Computed values

At the r2SCAN level, monoclinic Bi2La [C2/m] shows a ξ_0 (clean limit, r2SCAN) of 2271 nm, a defect-free London length λ_L with the r2SCAN functional of 51 nm, an electron–phonon coupling constant times mean square phonon energy of 36 meV² and a logarithmic average phonon frequency ω_log in r2SCAN of 7.6 meV.

According to r2SCAN, NdRhGe3 [I4mm] has a ξ_0 (clean limit, r2SCAN) of 1617 nm, a defect-free London length λ_L with the r2SCAN functional of 57 nm, a λ⟨ω²⟩ (r2SCAN) of 118 meV², a logarithmic average phonon frequency ω_log in r2SCAN of 13.8 meV and a μ₀H_c(0 K) of 3 mT.

At the r2SCAN level, Pr2GaAl2Ge [Pmm2] shows a ξ_0 (clean limit, r2SCAN) of 2729 nm, a defect-free London length λ_L with the r2SCAN functional of 65 nm, a λ⟨ω²⟩ (r2SCAN) of 125 meV² and an electron-phonon-coupling-weighted log-average phonon energy of 14.1 meV.

According to r2SCAN, triclinic Cu2Te2Se [P-1] has a ξ_0 (clean limit, r2SCAN) of 3753 nm, a defect-free London length λ_L with the r2SCAN functional of 116 nm, an electron–phonon coupling constant times mean square phonon energy of 39 meV² and a logarithmic average phonon frequency ω_log in r2SCAN of 6.5 meV.

According to r2SCAN, tetragonal Zr5Si4 [P41212] has a ξ_0 (clean limit, r2SCAN) of 1436 nm, an intrinsic London penetration depth of 102 nm, a λ⟨ω²⟩ (r2SCAN) of 244 meV² and a logarithmic average phonon frequency ω_log in r2SCAN of 21.7 meV.

At the r2SCAN level, ZrRhSn [P-62c] shows a ξ_0 (clean limit, r2SCAN) of 264 nm, a defect-free London length λ_L with the r2SCAN functional of 120 nm, a λ⟨ω²⟩ (r2SCAN) of 98 meV² and a logarithmic average phonon frequency ω_log in r2SCAN of 11.9 meV.

At the r2SCAN level, Dy6ErS8 [Fm-3m] shows a ξ_0 (clean limit, r2SCAN) of 2260 nm, a defect-free London length λ_L with the r2SCAN functional of 50 nm, a λ⟨ω²⟩ (r2SCAN) of 143 meV² and a logarithmic average phonon frequency ω_log in r2SCAN of 13.9 meV.